Calculated properties

HSE06 + spin-orbit coupling run on CdSe0.125Te0.875/Hg0.125Cd0.875Te on CdTe(001) finished: electron barrier from the first layer into the second = -0.033 eV, hole barrier from the first layer into the second = -0.096 eV, theoretical first layer's gap = 1.141 eV, theoretical second layer's gap = 1.013 eV
HSE06 + spin-orbit coupling run on In0.9375Al0.0625As/Al0.125Ga0.875As0.0625Sb0.9375 on GaSb(001) finished: electron barrier from the first layer into the second = 0.791 eV, hole barrier from the first layer into the second = -0.499 eV, theoretical first layer's gap = 0.359 eV, theoretical second layer's gap = 0.652 eV
a dielectric-dependent hybrid + spin-orbit coupling run on BiAl0.25Sc0.75O3/K0.5Na0.5NbO3 on PrScO3(001) (remark: this method failed a lab check: barrier for electrons) finished: electron barrier from the first layer into the second = -0.811 eV
a dielectric-dependent hybrid + spin-orbit coupling run on PbZrₓTi₁₋ₓO₃ (x = 0.25)/KₓNa₁₋ₓTaO₃ (x = 0.5) interface on SrTiO₃(001) (remark: this method failed a lab check: barrier for electrons) finished: electron barrier from the first layer into the second = 0.264 eV